Calculated properties

| crystal | symmetry | system | functional | remark | specific surface energy [J/m^2] | expt. |
|---|---|---|---|---|---|---|
| trigonal Au4Ga3Sb3(01-13) slab | P3m1 | - | r2SCAN meta-GGA | perhaps lowered by a distortion | 0.49 | - |
| rhombohedral MoCr7(11-20) slab | R-3m | non-spin-polarized | r2SCAN meta-GGA | - | 3.37 | - |
| Chevrel-phase lanthanum molybdenum sulfide(10-11) slab | - | - | r2SCAN meta-GGA | - | 0.73 | - |
| tetragonal ScRuSn(001) slab | I4/mmm | - | r2SCAN meta-GGA | - | 0.56 | - |
| rhombohedral NbSe7F48(0001) slab | R-3 | - | r2SCAN meta-GGA | - | 0.04 | - |
| tetragonal TiNb4C4(310) slab | I4/m | - | r2SCAN meta-GGA | - | 2.05 | - |
| tetragonal LiSc3Pt4(110) slab | P4/mmm | - | r2SCAN+rVV10 | - | 1.59 | - |
| hexagonal KZnSb(11-24) slab | P63/mmc | - | r2SCAN meta-GGA | - | 0.41 | - |
| cubic RuSeS(210) slab | P213 | - | r2SCAN meta-GGA | may be polar | 1.46 | - |
| cubic CdZn3Se4(210) slab | P-43m | - | r2SCAN meta-GGA | - | 0.51 | - |
| orthorhombic trinickel boride(110) slab | Pnma | non-spin-polarized | r2SCAN meta-GGA | - | 2.57 | - |
| tetragonal Ti2GaSb3(001) slab | P-4m2 | - | r2SCAN meta-GGA | - | 0.83 | - |
| orthorhombic Y2Al3Si4(011) slab | Cmce | - | r2SCAN meta-GGA | - | 0.94 | - |
| orthorhombic InAl2N3(100) slab | Cmc21 | - | DFT-LDA | - | 2.13 | - |
| α-phosphorus sesquisulfide(102) slab | Pnma | - | r2SCAN+rVV10 | - | 0.14 | - |
| monoclinic Zr2CuGa3(310) slab | Cm | - | r2SCAN+rVV10 | - | 1.92 | - |
| Ti2Si | I4/mcm | (312) surface | DFT-LDA | - | 2.54 | - |
| rock-salt indium arsenide(311) slab | - | - | r2SCAN+rVV10 | - | 0.68 | InAs (F-43m): surface energy = 0.43 J/m² (single crystal, (110) face, indentation) |
| monoclinic Na3TlFe2O6(131) slab | C2/m | - | r2SCAN+U | - | 0.62 | - |
| Nb4ZnSi | P4/mcc | (001) surface | r2SCAN meta-GGA | - | 2.52 | - |
| monoclinic palladium acetate(001) slab | P21/m | - | r2SCAN+rVV10 | - | 0.09 | - |
| Sn2P2Se6 | Pc | (011) surface | r2SCAN+rVV10 | - | 0.26 | - |
| monoclinic lithium lead iodide(201) slab | P21/m | - | r2SCAN+rVV10 | - | 0.20 | - |
| hexagonal CuAuSn(21-30) slab | P63/mmc | - | r2SCAN meta-GGA | perhaps lowered by a distortion | 0.10 | - |
| monoclinic Hf4CuGe4(31-3) slab | C2/m | - | r2SCAN meta-GGA | - | 1.58 | - |
| monoclinic MnMo17N36(010) slab | Cm | - | r2SCAN meta-GGA | - | 3.12 | - |
| La17TmSc6O36 | P1 | (101) surface | r2SCAN meta-GGA | may be polar | 1.15 | - |
| trigonal Nb2IrTe6(0001) slab | P-31m | - | r2SCAN+rVV10 | - | 0.18 | - |
| tetragonal Rh2WO6(211) slab | P42/mnm | - | r2SCAN meta-GGA | - | 1.57 | - |
| filled Ti2Ni-type Zr4Cu2O(100) slab | - | - | r2SCAN+rVV10 | - | 2.25 | - |
| orthorhombic LaScSe3(101) slab | Pnma | - | r2SCAN+rVV10 | - | 0.60 | - |
| tetragonal Fe2Co3(103) slab | I4/mmm | - | r2SCAN meta-GGA | - | 2.92 | - |